DFT results

- V3P [I-4], (110) surface, 13.1 Å film: r2SCAN mean density of states in a window of roughly ±0.2 eV centred on EF 0.836 states/eV per atom
- PtRhScY (110) surface [No. 99], 11.7 Å thick film: r2SCAN+SOC (remark: doubtful) mean density of states in a window of roughly ±0.2 eV centred on EF 0.485 states/eV per atom
- MoW2Nb2Ta (010) surface [No. 65], 11.4 Å thick film: r2SCAN mean density of states in a window of roughly ±0.2 eV centred on EF 0.782 states/eV per atom
- Ge2PtS2Te2 [No. 12], sheet, thickness of 2 layers: PET-OMAD-S+D3(BJ) (machine-learned potential) cleaving energy 0.7 J/m^2
- MAX-phase GaV2C, copper-on-gallium substitution, site fraction 1/8: HSEsol mean density of states in a window of roughly ±0.4 eV centred on EF 0.415 states/eV per atom
- ζ-Fe2N-type CV2 (001) surface, 12.5 Å thick film: HSE06 mean density of states in a window of roughly ±0.2 eV centred on EF 0.236 states/eV per atom
- tetragonal MoBaO4, antimony-on-molybdenum substitution, site fraction 1/8: PBEsol ΔE_sub 6.0 eV
- LiBa3Nb2O9 [P-3m1]: LDA mean density of states in a window of roughly ±0.4 eV centred on EF 0.672 states/eV per atom
- Cm3CdO4 [No. 166], neutral Cm-on-cadmium substitution, 32 atoms per supercell: PBEsol mean radial displacement of the defect's first coordination shell (positive outward) -0.185 Å, maximum change in position of a host atom 0.185 Å
- MoCo2Al [Fm-3m]: PBEsol (remark: without LO-TO splitting) top zone-centre optical mode 331 cm⁻¹
- Ag2Rh2CaSr3N2 [No. 69]: r2SCAN mean density of states in a window of roughly ±0.4 eV centred on EF 0.373 states/eV per atom, G_Hill 36.32 GPa, E_VRH 93.18 GPa, formation energy referenced to the P4/mmm phases of Ca2RhAgN and Sr2RhAgN 11.38 meV/atom, Poisson's ratio (Voigt–Reuss–Hill average) 0.283, vL (polycrystal) 4.537 km/s
- GaAu [No. 62], platinum-on-gold substitution, site fraction 1/16: r2SCAN+SOC (remark: doubtful: it includes the strain energy of another functional's geometry) ΔE_sub -1.0 eV
- AgV2O6 (100) surface [No. 2], 10.4 Å thick film: PBEsol+U (remark: doubtful: it includes the strain energy of another functional's geometry) surface energy per unit area 0.4 J/m^2
- Hg4CdS2Se3 [No. 8]: Stillinger-Weber (force field) average volume per atom 27 Å³/atom
- AcNaTe2 (11-20) surface [No. 166], 9.4 Å thick film: N12-SX (remark: doubtful: it includes the strain energy of another functional's geometry) surface energy per unit area 0.5 J/m^2
- η-Fe5Si3, copper-on-silicon substitution, site fraction 1/12: PBEsol mean density of states in a window of roughly ±0.4 eV centred on EF 0.905 states/eV per atom, spin polarisation in the vicinity of the Fermi level -36.61 %, cell spin magnetic moment 31.63 μ_B, largest atomic spin magnetic moment 2.279 μ_B
- HgTl2SiTe4 (001) surface [No. 121], 17.5 Å thick film: PBEsol work function φ 5.1 eV
- AlFe2 (001) surface [No. 141], 11.2 Å thick film: LDA mean density of states in a window of roughly ±0.2 eV centred on EF 0.842 states/eV per atom, spin polarisation in the vicinity of the Fermi level -51.67 %, largest atomic spin magnetic moment 2.284 μ_B
- Zn6Ti2Sc (10-10) surface [No. 191], 19.1 Å thick film: r2SCAN surface energy per unit area 1.8 J/m^2
- α-OsP4 [P21/c], (010) surface, 4.7 Å film: r2SCAN+SOC ionization potential 5.4 eV
- Hg3STe2 (100) surface [No. 119], 4.5 Å thick film: PET-OMat-S (machine-learned potential) surface energy per unit area 0.1 J/m^2
- ScSbSe2Te, neutral vacancy on the selenium sublattice (next to 2 Sb and 1 Sc) in a sheet, 30 atoms per supercell: r2SCAN (remark: doubtful) electron affinity χ 4.2 eV
- In4CuAg3Te8 [No. 81], silicon-on-indium substitution (site 2 of 3), site fraction 1/8: HSE06 calculated largest spacing between adjacent energy levels near the Fermi level 0.672 eV, calculated HOMO-LUMO gap 0.000 eV
- Cu6AgCo [No. 123]: BEEF-vdW mean density of states in a window of roughly ±0.4 eV centred on EF 0.627 states/eV per atom, spin polarisation in the vicinity of the Fermi level -52.88 %, largest atomic spin magnetic moment 1.322 μ_B